According to r2SCAN on r2SCAN+rVV10 geometries, reacted TiI4 (split into I2Ti (on Ir) and 2 × I (on Ir)) on bare Ir(111) (coverage 0.98 per nm²) (remark: other products may be lower) has a WF after adsorption of 4.41 eV.

At the r2SCAN+rVV10 level, MoO2Cl2 adsorbed on a full inhibitor layer of acetylacetone (enol) (bound by Hacac → C5H7O2* + ½ H2; 2.7 per nm²) on bare Cu(111) (1.48 nm² cell) (remark: the adsorbed precursor is ionized, so this holds only at about one per cell) shows a shortest distance from the molecule's Mo to an inhibitor's C of 3.46 Å, a Δz of the precursor's Mo from the undisturbed layer's top heavy atom, positive above it of 2.6 Å and a net Bader charge of the adsorbed molecule of -0.46 e.

According to ωB97X-D3(BJ), gaseous Cu(OH)(dmap) (name: (1-dimethylamino-2-propoxo)(hydroxo)copper) has a shortest central atom–ligand distance d(Cu–O) of 1.800 Å, a longest center-to-ligand Cu–O distance of 1.819 Å, a Cu–N interatomic distance of 2.028 Å, a smallest ∠(N–Cu–O) of 89 °, a maximum bond angle θ(N-Cu-O) of 107 ° and an O–Cu–O angle of 163 °.

At the ωB97M-V//ωB97X-D3(BJ) level, electron-attachment-induced dissociation of gaseous OH into O⁻ and a neutral hydrogen atom (remark: not checked against measurements) shows a thermochemical onset at 0 K of 2.92 eV.

At the RPBE level, Ni at the coincidence interface of Mo(001) with TiN(001) (one solute atom per 0.79 nm², matched at 8:9 surface cells, rotated by 45°, TiN strained by -0.7% and -0.7%) (remark: not checked against measurements; an idealized interface, with no sites tried inside the TiN) shows an energy change on moving the solute from a substitutional site in bulk Mo to the most stable segregation site of -2.42 eV.

According to B2GP-PLYP-D3(BJ)//ωB97X-D3(BJ), gaseous Ti(CF3)(OMe)3 (name: trimethoxo(trifluoromethyl)titanium) (remark: not checked against measurements) has a vertical IE of 9.90 eV, an adiabatic ionization energy (AIE) of 8.69 eV, an electron affinity (vertical) of -0.27 eV, an adiabatic electron affinity E_ea of 0.85 eV and a VDE of the anion of 1.72 eV.

At the scalar-relativistic PBE0 level, the S + As system (two neutral atoms in free space) (state: lowest found, energy reference: free atoms) (remark: not checked against measurements) shows an interatomic potential energy U(r) at r = 0.5 Å of 1051.2 eV, an interatomic potential energy U(r) at r = 0.6 Å of 580.3 eV, an interatomic potential energy U(r) at r = 0.7 Å of 334.8 eV, an interatomic potential energy U(r) at r = 0.8 Å of 206.5 eV, an interatomic potential energy U(r) at r = 0.9 Å of 133.5 eV and an interatomic potential energy U(r) at r = 1 Å of 87.83 eV.

At the harmonic transition-state theory on rev-vdW-DF2 level, the reaction Ru(CH3C(O)CHC(CH2)O)(acac)* → Ru(acac)* + CH3C(O)CHC(CH2)O* on Ru(0001) (acac: acetylacetonate) (remark: this method missed its lab check on barriers; the barrier may be too low, as DFT didn't follow the whole path; DFT didn't follow the whole path; an earlier saddle may be higher) shows a log10(k_1/s⁻¹), forward step, T = 200 °C of 0.2, a log10(k_1/s⁻¹), forward step, T = 300 °C of 2.5, a log10(k_1/s⁻¹), forward step, T = 400 °C of 4.1 and a log10 of the site-normalized backward rate constant in s⁻¹ at unit coverages, 300 °C of 3.5.

According to r2SCAN molecular dynamics, one impact of a neutral 25 eV Ar atom on HfO2(-111) (monoclinic, fluorinated, 18.3 F/nm²) (incident along the normal, aimed at a point 0.1 Å from the highest atom, which is F, on a line that passes 0.08 Å from F 1.8 Å above the top and 0.69 Å from Hf at the top, slab at 0 K, at the moment of the greatest force on the projectile) (remark: one trajectory, not a mean) has a force on the bombarding species of 31.7 eV/Å, an internuclear distance between the projectile and the closest F atom of 1.53 Å and a projectile depth below the topmost host atom (negative if above) of -2.96 Å.

According to PBEsol, the Σ53 (6-41)[11-2] symmetric tilt grain boundary in bcc W (remark: not checked against measurements) has a separation energy of 5.08 J/m2.

At the LDA level, anatase TiO2 with 4 Y for Ti and 2 O vacancies in 8 formula units (lowest arrangement found, stress-free, space group C2/c, the ideal anatase cell's axes a ≤ b, single domain at 0 K and fixed strain) (remark: the same calculation in r2SCAN+rVV10 missed its lab check; the anatase cell is probably only metastable; the anatase cell is partly reconstructed) shows a ⟨ε_s⟩ of 16.0, a static relative permittivity along the a axis of 10.8, a b-axis static dielectric constant of 19.9 and a static ε_r along c of 17.2.

At the r2SCAN+rVV10 level, monoclinic (P21/c) Hf0.5Zr0.5O2 with La on 6.25% of the cation sites and compensating vacancies on 1.56% of the O sites (clamped to the polar phase's (111) plane at +1% biaxial strain, in its own lowest orientation, one quasi-random Hf15Zr15La2O63 cell) shows an average Born effective charge of La of 4.33 e, an average Born effective charge of Hf of 5.18 e, an average Born effective charge of Zr of 5.25 e and an average Born effective charge of O of -2.62 e.